Relaxed structures from a DFT study of B on Al's site at the As core of the perfect 60° dislocation in AlAs (F-43m)

They can include metastable forms and reference structures, such as a clean host or a free molecule. Learned potentials proposed many of the starting structures, and made any amorphous part.

The defect in the dipole's cell (Al287As288B), relaxed in r2SCAN:
576
Lattice="18.933 -19.7561 -0.9002 22.6942 19.7561 0.4501 0 0 16.0645" pbc="T T T"
As 24.822 -0.437 -0.269
As 23.024 -3.712 -0.017
Al 18.326 -2.873 -0.027
Al 25.332 -2.872 -0.015
As 20.882 -6.993 0.148
Al 23.194 -6.178 0.119
As 16.083 -3.742 0.072
As 30.36 -3.431 0.148
As 20.665 -16.875 0.212
Al 23.034 -16.04 0.216
As 23.204 -13.573 0.231
Al 25.573 -12.809 0.224
As 25.625 -10.307 0.205
Al 20.94 -9.457 0.213
Al 27.964 -9.458 0.241
As 27.975 -6.932 0.174
Al 16.262 -6.185 0.221
Al 30.311 -6.001 0.235
As 10.966 -0.584 0.187
Al 16.135 -16.05 0.273
As 16.287 -13.593 0.333
Al 18.592 -12.747 0.267
As 18.633 -10.288 0.267
Al 14.065 -9.479 0.393
As 14.002 -7.051 0.401
Al 11.569 -2.956 0.396
Al 32.905 -2.763 0.447
As 11.776 -10.294 0.52
Al 9.441 -6.335 0.616
As 40.515 -0.437 0.604
Al 35.981 0.437 0.648
As 7.131 -7.051 0.733
As 9.404 -3.941 0.732
As 33.585 -0.363 0.706
As 36.52 2.86 0.788
Al 5.175 -2.828 0.891
Al 34.486 7.05 0.907
Al 8.329 0.332 0.987
Al 1.272 0.439 1.038
Al 32.187 3.95 0.954
As 32.168 6.35 1.009
As 5.829 -0.438 1.088
As 8.875 2.763 1.121
As 29.925 3.116 1.07
Al 29.841 10.293 1.111
Al 11.361 3.473 1.245
As 11.334 6.014 1.227
Al 27.58 7.084 1.178
As 13.675 9.454 1.238
As 27.54 9.507 1.203
As 25.327 6.187 1.298
Al 13.663 6.934 1.295
As 20.681 9.448 1.328
Al 16.022 10.276 1.307
Al 22.988 10.292 1.3
As 16.093 12.765 1.31
As 23.048 12.751 1.332
Al 25.354 13.614 1.291
As 16.243 2.844 1.421
Al 25.457 3.741 1.357
As 18.408 6.152 1.364
Al 20.718 6.984 1.356
Al 18.454 13.57 1.35
As 18.669 16.036 1.41
As 25.546 16.067 1.372
Al 21.051 16.888 1.413
As 14.384 -0.519 1.529
As 23.216 2.857 1.456
Al 18.554 3.684 1.451
Al 16.638 0.391 1.622
As 21.356 -0.442 1.714
As 28.269 -0.369 1.727
Al 23.619 0.419 1.699
As 19.514 -3.714 2.003
As 26.624 -3.661 2.035
Al 21.796 -2.882 1.962
Al 30.258 0.918 2.003
As 24.407 -6.989 2.139
Al 19.703 -6.17 2.148
Al 14.894 -2.907 2.052
Al 28.968 -2.768 2.088
Al 19.552 -16.039 2.228
Al 22.056 -12.745 2.239
As 22.109 -10.276 2.222
Al 24.443 -9.471 2.206
As 17.419 -7.009 2.229
Al 26.733 -6.144 2.161
As 17.22 -16.902 2.267
As 19.727 -13.577 2.266
As 29.125 -10.328 2.27
Al 17.489 -9.459 2.28
As 31.485 -6.891 2.272
Al 15.189 -12.735 2.354
As 15.2 -10.296 2.387
Al 12.845 -6.237 2.413
Al 33.869 -6.137 2.413
As 12.7 -3.812 2.387
Al 10.622 -9.509 2.542
As 34.042 -3.654 2.462
Al 36.483 -2.865 2.523
As 10.584 -7.102 2.601
As 37.047 -0.441 2.641
Al 39.428 0.42 2.623
Al 6.045 -6.213 2.768
Al 8.425 -3.09 2.806
Al 32.663 0.697 2.754
Al 35.517 3.791 2.815
As 6.12 -3.783 2.88
As 33.225 3.068 2.935
As 35.588 6.219 2.897
Al 31.03 7.116 3.038
As 8.992 -0.717 3.088
As 2.328 -0.412 3.053
Al 4.719 0.428 3.075
As 5.25 2.865 3.111
Al 7.682 3.614 3.13
Al 28.775 3.908 3.106
As 30.993 9.524 3.099
As 7.792 6.108 3.15
As 28.739 6.317 3.169
Al 10.162 6.899 3.217
Al 12.51 10.331 3.229
Al 26.409 10.317 3.228
As 12.663 2.739 3.289
As 14.885 6.132 3.324
Al 24.172 7.01 3.311
As 17.194 9.447 3.322
As 24.124 9.46 3.3
Al 19.524 10.272 3.338
As 26.437 12.753 3.284
Al 21.926 13.583 3.35
As 26.608 2.905 3.368
Al 14.989 3.645 3.395
As 21.888 6.158 3.368
Al 17.215 6.969 3.362
As 19.595 12.74 3.356
As 22.14 16.042 3.416
Al 24.481 16.918 3.394
Al 13.126 0.277 3.456
As 19.764 2.857 3.481
Al 22.045 3.701 3.452
As 17.868 -0.439 3.678
As 24.823 -0.438 3.746
Al 20.142 0.409 3.681
Al 27.048 0.491 3.69
As 23.025 -3.715 3.998
Al 18.317 -2.872 3.984
Al 25.333 -2.873 4.001
Al 23.196 -6.182 4.134
As 16.071 -3.74 4.08
As 20.67 -16.875 4.228
Al 23.045 -16.044 4.22
As 23.207 -13.573 4.245
As 25.624 -10.289 4.228
Al 20.942 -9.457 4.229
As 20.884 -6.994 4.163
As 27.976 -6.925 4.193
Al 16.256 -6.184 4.234
As 30.362 -3.427 4.165
Al 16.136 -16.052 4.287
As 16.289 -13.596 4.346
Al 25.568 -12.783 4.254
Al 18.595 -12.75 4.281
As 18.635 -10.291 4.28
Al 27.965 -9.448 4.262
Al 30.313 -5.996 4.253
As 11.093 -0.627 4.349
Al 14.06 -9.471 4.404
As 13.992 -7.04 4.407
Al 11.611 -3.002 4.439
As 11.77 -10.282 4.533
Al 32.908 -2.761 4.463
Al 9.452 -6.359 4.647
As 40.498 -0.437 4.628
As 33.591 -0.363 4.721
Al 35.988 0.435 4.662
As 7.135 -7.056 4.754
As 9.436 -3.975 4.778
As 36.522 2.858 4.802
Al 5.165 -2.838 4.913
Al 34.484 7.059 4.922
Al 32.187 3.952 4.97
As 32.168 6.353 5.025
As 5.761 -0.428 5.106
Al 8.201 0.344 5.109
Al 1.244 0.444 5.067
As 8.859 2.759 5.148
As 29.925 3.118 5.086
Al 29.841 10.29 5.129
As 11.332 6.013 5.245
Al 27.579 7.083 5.195
As 27.54 9.506 5.22
Al 11.357 3.467 5.265
As 25.326 6.187 5.314
Al 13.663 6.935 5.312
As 20.682 9.448 5.345
As 13.675 9.456 5.256
Al 16.022 10.277 5.324
Al 22.988 10.292 5.317
As 16.092 12.765 5.327
As 23.046 12.751 5.349
Al 25.352 13.611 5.308
As 16.248 2.845 5.44
Al 25.457 3.741 5.374
As 18.41 6.153 5.382
Al 20.72 6.985 5.373
Al 18.453 13.57 5.368
As 18.664 16.036 5.429
As 25.537 16.064 5.393
Al 21.043 16.886 5.434
As 23.215 2.857 5.473
Al 18.557 3.686 5.468
As 14.398 -0.517 5.559
Al 16.648 0.393 5.647
As 21.355 -0.442 5.726
As 28.269 -0.368 5.744
Al 23.619 0.419 5.713
As 19.512 -3.714 6.013
Al 21.794 -2.883 5.974
Al 30.258 0.919 6.018
As 26.623 -3.66 6.053
Al 14.906 -2.908 6.075
Al 28.968 -2.767 6.105
Al 19.551 -16.038 6.242
As 22.108 -10.276 6.239
Al 24.443 -9.471 6.233
As 17.419 -7.011 6.238
As 24.406 -6.989 6.16
Al 19.702 -6.17 6.161
Al 26.732 -6.143 6.181
As 17.219 -16.901 6.283
As 19.726 -13.577 6.282
Al 22.056 -12.745 6.254
As 29.125 -10.328 6.288
Al 17.489 -9.46 6.292
As 31.485 -6.89 6.289
Al 15.19 -12.736 6.365
As 15.2 -10.296 6.394
Al 12.853 -6.25 6.441
Al 33.868 -6.137 6.43
As 12.724 -3.831 6.434
As 34.041 -3.654 6.48
Al 36.481 -2.865 6.542
Al 10.624 -9.511 6.568
As 10.589 -7.104 6.639
Al 39.425 0.421 6.65
As 37.045 -0.44 6.662
Al 6.049 -6.209 6.785
Al 8.444 -3.088 6.834
Al 32.664 0.696 6.767
Al 35.518 3.789 6.828
As 6.134 -3.777 6.897
As 33.226 3.067 6.95
As 35.589 6.218 6.906
As 2.315 -0.409 7.077
Al 4.696 0.443 7.109
As 5.245 2.873 7.13
Al 28.775 3.909 7.122
Al 31.03 7.115 7.055
As 30.994 9.523 7.117
As 8.994 -0.715 7.165
Al 7.678 3.623 7.154
As 7.79 6.114 7.171
As 28.739 6.318 7.185
Al 10.161 6.9 7.236
Al 12.509 10.331 7.246
Al 26.411 10.319 7.245
As 12.659 2.734 7.305
As 14.883 6.129 7.34
Al 24.173 7.011 7.328
As 17.194 9.446 7.339
As 24.126 9.462 7.317
As 26.441 12.756 7.3
As 26.608 2.905 7.384
Al 14.988 3.642 7.411
As 21.889 6.16 7.385
Al 17.214 6.967 7.378
Al 19.524 10.272 7.355
As 19.595 12.739 7.373
Al 21.925 13.583 7.367
As 22.137 16.042 7.436
Al 24.477 16.918 7.415
Al 13.112 0.271 7.475
As 19.765 2.858 7.499
Al 22.046 3.703 7.469
As 17.882 -0.441 7.695
Al 20.152 0.411 7.698
Al 27.046 0.492 7.706
As 24.821 -0.437 7.762
As 23.022 -3.712 8.013
Al 18.328 -2.874 8.002
Al 25.331 -2.871 8.017
As 16.088 -3.748 8.096
As 20.66 -16.873 8.245
Al 23.028 -16.037 8.232
Al 20.94 -9.457 8.245
As 20.881 -6.993 8.178
As 27.974 -6.931 8.211
Al 16.265 -6.19 8.249
Al 23.192 -6.178 8.151
As 30.36 -3.431 8.181
Al 16.135 -16.049 8.303
As 23.203 -13.57 8.263
Al 25.572 -12.807 8.288
Al 18.593 -12.748 8.296
As 18.632 -10.289 8.296
As 25.625 -10.305 8.253
Al 27.964 -9.457 8.284
Al 30.311 -6.001 8.271
As 16.287 -13.592 8.362
Al 14.068 -9.485 8.42
As 14.006 -7.058 8.425
As 11.094 -0.619 8.434
As 11.779 -10.299 8.546
Al 11.617 -2.998 8.47
Al 32.905 -2.763 8.481
Al 9.451 -6.334 8.679
As 33.586 -0.363 8.737
As 40.505 -0.436 8.653
Al 35.982 0.437 8.68
As 7.14 -7.049 8.771
As 9.433 -3.942 8.831
As 36.521 2.86 8.818
Al 5.171 -2.831 8.928
Al 34.487 7.046 8.935
Al 32.187 3.949 8.986
As 32.169 6.348 9.04
As 5.77 -0.423 9.12
Al 1.257 0.444 9.101
As 29.925 3.115 9.101
Al 29.845 10.294 9.146
Al 8.218 0.343 9.202
As 8.857 2.76 9.166
Al 27.581 7.086 9.211
As 27.543 9.509 9.237
Al 11.353 3.462 9.281
As 11.329 6.008 9.262
As 25.328 6.189 9.331
Al 13.659 6.93 9.327
As 13.673 9.452 9.272
Al 16.02 10.275 9.34
Al 22.989 10.293 9.333
As 16.091 12.764 9.344
Al 25.355 13.614 9.324
Al 25.458 3.743 9.39
As 18.408 6.152 9.399
Al 20.718 6.985 9.39
As 20.681 9.448 9.362
As 23.049 12.752 9.366
Al 18.452 13.57 9.385
As 18.665 16.036 9.447
As 25.543 16.068 9.41
As 16.244 2.841 9.458
As 23.217 2.858 9.489
Al 18.554 3.685 9.485
Al 21.045 16.888 9.455
As 14.418 -0.532 9.559
As 21.356 -0.441 9.746
Al 16.659 0.39 9.66
Al 23.62 0.42 9.731
As 28.267 -0.369 9.759
As 19.516 -3.714 10.034
Al 21.797 -2.881 9.993
Al 30.257 0.917 10.034
As 26.622 -3.66 10.068
Al 14.919 -2.918 10.088
Al 28.966 -2.769 10.121
Al 24.439 -9.468 10.246
As 24.403 -6.987 10.174
Al 19.703 -6.17 10.18
Al 26.73 -6.144 10.195
As 17.217 -16.899 10.3
Al 19.548 -16.034 10.262
As 19.722 -13.574 10.299
Al 22.052 -12.745 10.273
As 22.106 -10.276 10.255
As 29.121 -10.348 10.307
Al 17.489 -9.46 10.311
As 17.42 -7.01 10.26
As 31.482 -6.9 10.306
Al 15.19 -12.737 10.385
As 15.201 -10.298 10.417
Al 33.864 -6.142 10.447
As 12.743 -3.853 10.443
Al 12.864 -6.268 10.453
As 34.038 -3.658 10.497
Al 10.629 -9.532 10.576
As 10.604 -7.131 10.639
Al 36.478 -2.866 10.559
As 37.039 -0.44 10.678
Al 39.419 0.423 10.666
Al 6.056 -6.202 10.802
Al 32.661 0.696 10.785
Al 35.518 3.789 10.846
As 6.149 -3.764 10.909
Al 8.442 -3.011 10.886
As 35.589 6.216 10.926
As 33.226 3.066 10.966
As 2.35 -0.409 11.109
Al 4.743 0.45 11.135
As 5.221 2.88 11.139
Al 28.775 3.906 11.138
Al 31.03 7.11 11.07
As 30.995 9.518 11.131
Al 7.662 3.547 11.192
As 7.79 6.059 11.206
As 28.739 6.315 11.201
As 12.652 2.716 11.315
Al 10.153 6.871 11.261
Al 24.174 7.013 11.344
As 24.128 9.465 11.333
Al 12.503 10.318 11.264
Al 26.413 10.324 11.261
As 26.447 12.763 11.316
As 8.96 -0.598 11.376
As 26.608 2.904 11.4
Al 14.98 3.636 11.43
As 14.877 6.121 11.355
As 21.891 6.161 11.4
Al 17.209 6.964 11.396
As 17.191 9.443 11.355
Al 19.522 10.271 11.371
As 19.596 12.739 11.39
Al 21.927 13.584 11.384
Al 24.487 16.922 11.435
Al 13.134 0.261 11.463
As 19.767 2.858 11.514
Al 22.047 3.703 11.484
As 22.145 16.043 11.453
As 17.878 -0.441 11.716
Al 20.149 0.411 11.717
Al 27.047 0.491 11.722
As 24.822 -0.437 11.779
As 23.023 -3.712 12.031
Al 18.328 -2.873 12.021
Al 25.332 -2.872 12.034
As 16.087 -3.743 12.122
As 20.882 -6.993 12.196
As 27.973 -6.932 12.225
Al 23.193 -6.178 12.167
As 30.359 -3.432 12.197
As 20.66 -16.871 12.263
Al 16.134 -16.049 12.321
Al 23.031 -16.042 12.26
As 23.201 -13.573 12.281
Al 25.567 -12.798 12.289
Al 18.592 -12.747 12.315
As 18.632 -10.288 12.314
As 25.622 -10.3 12.261
Al 20.939 -9.457 12.262
Al 27.963 -9.457 12.295
Al 16.264 -6.187 12.27
Al 30.31 -6.002 12.285
As 16.286 -13.593 12.38
Al 14.066 -9.482 12.442
As 11.15 -0.63 12.44
As 14.005 -7.054 12.452
Al 11.633 -3.01 12.467
Al 32.903 -2.763 12.496
As 11.777 -10.295 12.568
Al 9.459 -6.381 12.669
As 40.501 -0.436 12.664
Al 35.979 0.437 12.697
As 7.138 -7.059 12.784
As 9.462 -4.001 12.792
As 33.583 -0.363 12.754
As 36.52 2.859 12.836
Al 5.23 -2.785 12.934
Al 32.187 3.949 13.002
Al 34.487 7.049 12.955
As 5.976 -0.34 13.123
B 8.136 0.269 13.104
Al 1.251 0.445 13.11
As 29.925 3.115 13.118
As 32.169 6.349 13.057
As 8.728 2.442 13.172
Al 27.58 7.082 13.226
Al 29.842 10.286 13.159
Al 11.285 3.329 13.292
As 11.299 5.925 13.275
As 25.327 6.187 13.346
Al 13.634 6.891 13.342
As 13.662 9.425 13.287
As 27.541 9.504 13.252
Al 22.993 10.299 13.348
Al 25.367 13.632 13.337
Al 25.457 3.741 13.406
As 18.411 6.153 13.413
Al 20.72 6.987 13.405
As 20.685 9.451 13.377
Al 16.01 10.262 13.355
As 16.087 12.754 13.359
As 23.059 12.76 13.38
Al 18.449 13.566 13.4
As 25.583 16.092 13.419
As 16.248 2.841 13.471
As 23.216 2.857 13.505
Al 18.557 3.685 13.499
As 18.663 16.033 13.461
Al 21.044 16.887 13.468
As 14.4 -0.521 13.592
Al 16.649 0.388 13.681
Al 23.62 0.419 13.747
As 21.357 -0.442 13.762
As 28.268 -0.369 13.776
Al 21.797 -2.881 14.01
As 19.516 -3.714 14.052
As 26.623 -3.661 14.084
Al 14.911 -2.907 14.11
Al 28.967 -2.769 14.137
Al 30.256 0.918 14.053
As 24.404 -6.987 14.189
Al 19.704 -6.17 14.197
Al 26.731 -6.144 14.21
As 17.217 -16.899 14.317
Al 19.549 -16.034 14.279
As 19.723 -13.574 14.316
Al 22.052 -12.745 14.289
As 22.106 -10.276 14.272
As 29.122 -10.349 14.315
Al 17.489 -9.459 14.328
Al 24.44 -9.469 14.259
As 17.421 -7.009 14.278
As 31.483 -6.899 14.319
Al 15.19 -12.737 14.403
As 15.202 -10.298 14.435
Al 12.856 -6.252 14.476
Al 33.865 -6.142 14.461
As 12.73 -3.832 14.471
As 34.038 -3.658 14.511
Al 10.627 -9.522 14.598
Al 36.479 -2.866 14.573
As 10.596 -7.118 14.662
As 37.039 -0.44 14.693
Al 39.419 0.423 14.679
Al 6.04 -6.216 14.809
Al 8.418 -3.089 14.793
Al 32.661 0.697 14.802
As 6.117 -3.785 14.918
As 8.847 -0.665 14.879
Al 35.518 3.789 14.863
As 35.589 6.217 14.944
As 33.225 3.067 14.983
As 2.379 -0.411 15.087
Al 4.787 0.438 15.134
Al 31.03 7.113 15.087
As 30.994 9.521 15.148
As 5.229 2.875 15.172
Al 7.667 3.543 15.156
Al 28.776 3.907 15.154
As 7.792 6.058 15.183
As 28.739 6.316 15.217
As 12.657 2.727 15.335
Al 10.154 6.871 15.255
As 24.124 9.46 15.348
Al 12.504 10.319 15.275
Al 26.408 10.316 15.275
As 26.434 12.752 15.33
As 26.608 2.904 15.416
Al 14.985 3.64 15.437
As 14.879 6.125 15.37
As 21.889 6.159 15.416
Al 17.211 6.965 15.408
Al 24.172 7.01 15.359
As 17.193 9.444 15.37
Al 19.524 10.272 15.385
As 19.598 12.74 15.403
Al 21.93 13.585 15.396
Al 24.496 16.923 15.436
Al 13.097 0.273 15.499
As 19.765 2.858 15.53
Al 22.046 3.702 15.5
As 22.151 16.044 15.462
As 17.878 -0.441 15.731
Al 20.149 0.411 15.733
Al 27.047 0.491 15.738
